Calculated properties

Fe₃Al [No. 139] was studied in r2SCAN meta-GGA, where its stiffness coefficient c66 equals 30.6 GPa.
Within r2SCAN meta-GGA, FeIr₄Al₃ [No. 123] is found to have a stiffness coefficient c66 of 69.0 GPa.
Sr₂CaSn₆ [No. 12] was studied in r2SCAN meta-GGA, where its stiffness coefficient c46 equals -1.4 GPa.
Mn₂N [No. 63] was studied in r2SCAN meta-GGA, where its stiffness coefficient c44 equals 105 GPa, its stiffness coefficient c55 equals 59.1 GPa and its stiffness coefficient c66 equals 106 GPa.
TaVPt₂ [No. 123] was studied in r2SCAN meta-GGA, where its stiffness coefficient c12 equals 223 GPa.
Within r2SCAN meta-GGA, Y₁₂Co₆Zn [No. 204] is found to have a stiffness coefficient c44 of 29.0 GPa.
Ni₂P₅O₁₆ [No. 13] was studied in r²SCAN+U, where its stiffness coefficient c55 equals 38.3 GPa, its stiffness coefficient c66 equals 42.2 GPa, its stiffness coefficient c15 equals 1.4 GPa and its stiffness coefficient c25 equals -1.2 GPa.
Within r2SCAN meta-GGA, Zr₄AuInC₂ [No. 187] is found to have a stiffness coefficient c44 of 36.7 GPa.
Within r²SCAN+U, Ag₄FeF₈ [No. 12] is found to have a stiffness coefficient c25 of -1.2 GPa.
Within r2SCAN meta-GGA, GeV4S8 [I-4m2] is found to have a stiffness coefficient c13 of 35.0 GPa and a stiffness coefficient c66 of 36.0 GPa.
Mn(SO₄)₂ [No. 2] was studied in r²SCAN+U+rVV10, where its stiffness coefficient c24 equals 5.0 GPa, its stiffness coefficient c25 equals -0.2 GPa, its stiffness coefficient c26 equals -1.3 GPa, its stiffness coefficient c34 equals -4.2 GPa, its stiffness coefficient c35 equals -7.8 GPa and its stiffness coefficient c36 equals -1.0 GPa.
Within r²SCAN+U, DyVO₃ [No. 14] is found to have a stiffness coefficient c11 of 337 GPa, a stiffness coefficient c12 of 118 GPa, a stiffness coefficient c13 of 141 GPa, a stiffness coefficient c22 of 301 GPa, a stiffness coefficient c23 of 168 GPa and a stiffness coefficient c33 of 346 GPa.
Within r2SCAN meta-GGA, CrFe₂Ru [No. 123] is found to have a stiffness coefficient c66 of 48.6 GPa.
La₄AgAl [No. 11] was studied in r2SCAN meta-GGA, where its stiffness coefficient c44 equals 12.8 GPa and its stiffness coefficient c25 equals 2.9 GPa.
Within r2SCAN meta-GGA, Ni₂Cu [No. 164] is found to have a stiffness coefficient c12 of 134 GPa.
V2Te3 [P-1] was studied in r2SCAN meta-GGA, where its stiffness coefficient c24 equals -1.5 GPa, its stiffness coefficient c34 equals 0.6 GPa and its stiffness coefficient c36 equals -0.8 GPa.